Calculated properties

crystal & symmetry & case & method & remark & result \\
\hline
monoclinic SnSi4C5 & Cm, No. 8 & - & GGA-PBEsol & - & calculated largest E_g near the Fermi energy 0.947 eV; calculated energy of the lowest unoccupied state relative to the highest occupied state 0.947 eV \\
cubic CuGa2 & Fm-3m, No. 225 & - & rSCAN & doubtful: it includes the strain energy of another functional's geometry & formation energy from the elements -0.10 eV atom⁻¹ \\
α-silicon nitride & P31c, No. 159 & S dopant on a N site (site 4 of 4), substituted fraction x = 1/16 & PBE+D3 & doubtful: the moment doesn't fit the electron count, so bands are partly filled on this k-mesh & total magnetic moment per cell 0.889 μB; maximum atom-resolved spin moment 0.195 μB \\
trigonal Si2GeSn & P3m1, No. 156 & - & r²SCAN & doubtful: it includes the strain energy of another functional's geometry & formation energy from the elements 0.16 eV atom⁻¹ \\
monoclinic Ge3Si3N8 & C2, No. 5 & neutral Ge monovacancy (site 1 of 2), 28-atom host supercell & GGA-PBE & - & total magnetic moment per cell 4 μB \\
trigonal PtHfSSe3 & P3m1, No. 156 & P dopant on a Se site (site 1 of 3), substituted fraction x = 1/12 & LDA & - & DOS within ~0.4 eV of E_F 0.220 states/eV per atom \\
SnSiO4 & P21 & - & PBE+D3(BJ) & doubtful: it includes the strain energy of another functional's geometry & formation energy from the elements -2.00 eV atom⁻¹ \\
Ga6Te3SeS2 & - & two-dimensional (2D) nanosheet & PET-MAD-S 1.6 (machine-learned potential) & - & highest phonon frequency at q = 0 for the cell used in the calculation 311.2 1/cm \\
Bi3Se4 & R-3m & sheet, 1 layer & PBE+D3(BJ) & - & WF 4.52 eV \\
MgAl2 & P-3m1 & neutral Mg vacancy, 27-atom cell & LDA & - & mean outward displacement of first-shell atoms from the defect site -0.038 Å; maximum atomic displacement in the host lattice 0.062 Å \\
hexagonal InAc3 & P6_3/mmc, No. 194 & neutral In monovacancy, 24-atom supercell, Ac-rich conditions & GGA-PBEsol & - & formation energy E_f 1.98 eV \\
tetragonal CoFeCeP2(100) surface & I-4m2, No. 119 & thickness t = 5.6 Å & GGA-PBE & doubtful & calculated bandgap 0.00 eV \\
tetragonal Si2GeC & P-4m2, No. 115 & - & MS2 & doubtful: the cell and its end members may not have kept one structure & mixing energy relative to SiGe and SiC in the F-43m structure 450.7 meV per atom \\
MnVSi2 & P21 & (100) surface, 4.6 Å film & LDA & - & CBM depth below vacuum 4.77 eV \\
InAs (indium arsenide) & - & neutral interstitial As, 32-atom host supercell & GGA-PBE & - & maximum atomic displacement in the host lattice 1.363 Å \\
rhombohedral PdCo(11-20) surface & R-3m, No. 166 & thickness t = 5.3 Å & GGA-PBEsol & - & E_surf 2.08 J/m2 \\
orthorhombic Pt2GeSi(010) surface & Pmc2_1, No. 26 & thickness t = 6.1 Å & PET-OMAD-S (machine-learned potential) & - & E_surf 1.84 J/m2 \\
L12 MnPt3 & Pm-3m & (111) surface, 9.1 Å film & GGA-PBEsol & - & magnetization M 1.11 Bohr magnetons per atom \\
YCo2Ge2 & I4/mmm & neutral Co vacancy, 25-atom cell, from the pure elements & LDA & doubtful: it includes the strain energy of another functional's geometry & formation energy E_f 0.86 eV \\
orthorhombic Ni3CoSi8 & Cmmm, No. 65 & - & AM05 & - & DOS within ~0.4 eV of E_F 0.196 states/eV per atom \\
NiPt & R-3m & (11-20) surface, 5.3 Å film & GGA-PBEsol & - & magnetization M 0.59 Bohr magnetons per atom \\
SnGeS4 & - & neutral Sn monovacancy in a sheet, 24-atom host supercell & GGA-PBE & - & CBM depth below vacuum 4.61 eV \\
RuFe2 & Fmmm & (100) surface, 7.2 Å film & GGA-PBE & - & average nearest-neighbor distance ⟨d_NN⟩ 2.422 Å; distance between the top and bottom atomic planes of the slab 5.525 Å; minimum nearest-neighbour distance 2.379 Å \\
rhombohedral Mn2STe & R3m, No. 160 & - & GGA-PBE & - & calculated bandgap 0.00 eV \\